Formula; Symmetry; System; Method; Remark; Result
ordered LuTa₀.₅Nb₀.₅O₄; P2, no. 3; -; DFT (PBEsol); -; heat of formation -3.28 eV per atom
Cu2Sb; P4/nmm; Ni substituting for Cu (12-fold site), under -1.5% of biaxial strain in the (001) plane, 1 in 16; PET-OMat-S (machine-learned potential); -; substitution energy -0.40 eV
wolframite InTaO4; P2/c; (001) surface, 10.3 Å film; DFT (PBEsol); -; EA 4.06 eV
ordered Sn₀.₅Ge₀.₅S; Pmc2₁, no. 26; ultrathin sheet, 4 ML; DFT (PBE); doubtful; valence band maximum below the vacuum level 3.58 eV
Hg1 Se3 Zn2; Imm2, no. 44; -; DFT (PBEsol); -; atomic volume 24.4 Å3/atom
ordered Ga₀.₅In₀.₅As₀.₅Sb₀.₅; P3m1, no. 156; (11-20) surface, 6.5 Å thick film; DFT (PBE); doubtful: it includes the strain energy of another functional's geometry; surface energy γ 0.42 J m-2
F6 Lu1 Y1; P2/m, no. 10; Zr_Y center, on 1 of 4 sublattice sites; HSE06@PBE; -; "calculated widest gap in the density of states around EF 7.500 eV; calculated ε(lowest unoccupied) − ε(highest occupied) 1.917 eV; net spin magnetisation per cell 1 Bohr magnetons; maximum spin magnetic moment on a single atom 0.670 Bohr magnetons"
Pb3S2Se; I4/mmm; P substituting for S, 1 in 10; DFT (PBEsol); -; substitution energy 1.77 eV
karrooite (MgTi₂O₅); -; (001) surface, 10.1 Å thick film; DFT (PBE); -; EA 3.88 eV
As2 S1 Se2; Cm, no. 8; ultrathin sheet, 1-layer; r2SCAN+D3(BJ); doubtful; valence band maximum below the vacuum level 5.39 eV
AgCuIn4; I422; Ni substituting for Cu, 1 in 4; DFT (PBEsol); -; "length of lattice vector a 6.711 angstrom; unit-cell parameter c 5.407 angstrom; doped-site bond distance d_avg, averaged over the 10 nearest neighbours 2.795 angstrom; atomic volume change ΔΩ/Ω0 -0.827 %"
ordered Sn₀.₂₅Ge₀.₂₅Si₀.₅O₂; C2, no. 5; -; DFT (PBEsol); -; heat of formation -2.12 eV per atom